Simulation summary

Task: estimate the r²SCAN+rVV10 with HSE06's edges result for CrB-type SiZr (partner: GaN(10-10), face: (0 1 0)).
Answer: n-type Schottky barrier height on GaN(10−10) (r2SCAN+rVV10 with HSE06 band edges) 1.39 eV and p-type Schottky barrier height on GaN(10−10) (r2SCAN+rVV10 with HSE06 band edges) 1.86 eV

Q: What does r²SCAN+rVV10 with HSE06's edges give for N2Nb3 (P6_322, hexagonal)?
A: The n-type Schottky barrier height on GaN(10−10) (r2SCAN+rVV10 with HSE06 band edges) is 1.26 eV and the p-type Schottky barrier height on GaN(10−10) (r2SCAN+rVV10 with HSE06 band edges) is 1.98 eV.